Crystal & Symmetry & System & Functional & Remark & Bader charge of O (ground state) [e] & Change in the Bader charge of O (from the perfect crystal) [e] \\
\hline
hexagonal La2O3 & No. 164 & substitutional Hf impurity at the La site complexed with an O vacancy, charge +1, on the O site with 6 La at 2.73 Å, atom: O with 1 Hf at 2.20 Å, 4 La at 2.67 to 2.79 Å and 2 O at 2.75 to 2.78 Å, 2.2 Å from the defect & r²SCAN & leaves out electrons in basins with no nucleus & -1.43 & 0.01 \\